First-principles data

trigonal lead chromium plutonium oxide PbCrPuO6 [P-31c] / r²SCAN shifted to the HSE06 gap / ordinary refractive index at 589 nm 3.05 / index of refraction along c at a wavelength of 589 nm 2.48
SrCa7Mn6Al2O20 [P1] / r²SCAN+U shifted to the HSE06 gap / n(589 nm) nearly ⊥ ab 2.09 / refractive index for 589 nm light polarised at an angle of 5° to the b-axis 2.18 / refractive index n along [100] at λ = 589 nm 2.28
BaCe2ZnP4 [Cmcm] / r²SCAN+rVV10 shifted to the HSE06 gap / refractive index n along [100] at λ = 589 nm 4.01 / n_b(589 nm) 3.34 / index of refraction along c at a wavelength of 589 nm 3.89
orthorhombic strontium tin sulfide Sr2SnS5 [P21212] / r²SCAN shifted to the HSE06 gap / refractive index n along [100] at λ = 589 nm 2.56 / n_b(589 nm) 2.59 / index of refraction along c at a wavelength of 589 nm 2.49
rhombohedral lithium thallium molybdenum chloride LiTl2MoCl6 [R-3m] / r²SCAN+U+rVV10 shifted to the HSE06 gap / ordinary refractive index at 589 nm 2.14 / index of refraction along c at a wavelength of 589 nm 2.12
monoclinic francium titanium iodide FrTiI3 [C2/m] / r²SCAN+U+rVV10 shifted to the HSE06 gap / principal refractive index at 589 nm (15° from a) 2.07 / refractive index for 589 nm light polarised at an angle of 14° to the b-axis 2.08 / 589 nm refractive index for polarization 6° off the c-axis 2.22
monoclinic potassium zirconium telluride K2ZrTe3 [P21/c] / r²SCAN+rVV10 shifted to the HSE06 gap / principal refractive index at 589 nm (8° from a) 3.25 / n_b(589 nm) 3.32 / n(589 nm) nearly ⊥ ab 3.44
monoclinic sodium lithium rhodium oxide Na2Li2RhO4 [C2/m] / r²SCAN shifted to the HSE06 gap / refractive index for 589 nm light polarised at an angle of 37° to the b-axis 1.94 / principal refractive index at 589 nm (29° from a) 1.95 / refractive index for 589 nm light polarised at an angle of 59° to the b-axis 2.33
monoclinic C6H5Cu2N5 [P21/c] / r²SCAN+rVV10 shifted to the HSE06 gap / 589 nm refractive index for polarization 14° off the c-axis 1.87 / n_b(589 nm) 2.09 / principal refractive index at 589 nm (12° from a) 2.25
Na4Cd3(CO3)4(OH)2 [P21/c] / r²SCAN+rVV10 shifted to the HSE06 gap / n_b(589 nm) 1.60 / refractive index nearly perpendicular to (100) at a wavelength of 589 nm 1.69 / 589 nm refractive index for polarization 9° off the c-axis 1.70
rhombohedral magnesium bromide MgBr2 [R-3m] / r²SCAN+rVV10 shifted to the HSE06 gap / ordinary refractive index at 589 nm 1.88 / index of refraction along c at a wavelength of 589 nm 1.85
Sr4PbPt4O11 [P-1] / r²SCAN shifted to the HSE06 gap / principal refractive index at 589 nm (44° from a) 2.74 / principal refractive index at 589 nm (46° from a) 2.75 / 589 nm refractive index for polarization 27° off the c-axis 2.81
monoclinic lithium copper aluminum oxide Li3CuAl2O6 [C2/m] / r²SCAN shifted to the HSE06 gap / RI (λ = 589 nm, ⊥ ab plane) 1.94 / n_b(589 nm) 2.15 / refractive index n along [100] at λ = 589 nm 2.16
monoclinic bismuth tin oxide Bi2Sn2O7 [Cc] / r²SCAN shifted to the HSE06 gap with spin–orbit coupling / refractive index n along [100] at λ = 589 nm 2.30 / n_b(589 nm) 2.32 / RI (λ = 589 nm, ⊥ ab plane) 2.34
BaEr2CoO5 [Pnma] / r²SCAN+U shifted to the HSE06 gap / refractive index n along [100] at λ = 589 nm 2.07 / n_b(589 nm) 2.03 / index of refraction along c at a wavelength of 589 nm 2.06
triclinic V2O2F3 [P-1] / r²SCAN+U shifted to the HSE06 gap / 589 nm refractive index for polarization 18° off the c-axis 2.32 / principal refractive index at 589 nm (36° from a) 2.58 / refractive index for 589 nm light polarised at an angle of 34° to the b-axis 3.05
monoclinic Fe4La2SrBa5O15 [Cc] / r²SCAN+U shifted to the HSE06 gap / index of refraction along c at a wavelength of 589 nm 2.03 / refractive index n along [100] at λ = 589 nm 2.06 / n_b(589 nm) 2.06
Ca3Al2Sb4 [C2/c] / r²SCAN+rVV10 shifted to the HSE06 gap / principal refractive index at 589 nm (34° from a) 3.93 / 589 nm refractive index for polarization 32° off the c-axis 4.25 / n_b(589 nm) 4.32
triclinic VOF2 [P1] / r²SCAN+U shifted to the HSE06 gap / principal refractive index at 589 nm (54° from a) 1.99 / refractive index for 589 nm light polarised at an angle of 43° to the b-axis 2.11 / 589 nm refractive index for polarization 43° off the c-axis 2.52
K3Y3SnS8 [R-3m] / r²SCAN+rVV10 shifted to the HSE06 gap / ordinary refractive index at 589 nm 2.37 / index of refraction along c at a wavelength of 589 nm 2.21
orthorhombic barium calcium cadmium antimonide BaCaCdSb2 [Cmc21] / r²SCAN+rVV10 shifted to the HSE06 gap / refractive index n along [100] at λ = 589 nm 4.49 / n_b(589 nm) 4.36 / index of refraction along c at a wavelength of 589 nm 4.03
trigonal scandium indium tin fluoride ScInSnF6 [P3m1] / r²SCAN+rVV10 shifted to the HSE06 gap / ordinary refractive index at 589 nm 1.86 / index of refraction along c at a wavelength of 589 nm 1.79
monoclinic ytterbium rhenium nitride YbReN3 [C2/c] / r²SCAN shifted to the HSE06 gap / n(589 nm) for E ⊥ bc 2.14 / n_b(589 nm) 2.05 / index of refraction along c at a wavelength of 589 nm 2.72
monoclinic francium mercury telluride Fr2HgTe2 [C2/m] / r²SCAN+rVV10 shifted to the HSE06 gap / n_b(589 nm) 2.17 / 589 nm refractive index for polarization 29° off the c-axis 2.26 / principal refractive index at 589 nm (45° from a) 2.91